rhombohedral antimony tritelluride (space group R3̄m), Re_Sb center / DD-RSH-CAM / nearest-neighbor Re-Te distance (charge state +1): 2.75 Å / off-center displacement of Re (charge state +1): 0.28 Å / nearest-neighbor Re-Te distance (charge state 0): 2.70 Å / off-center displacement of Re (charge state 0): 0.25 Å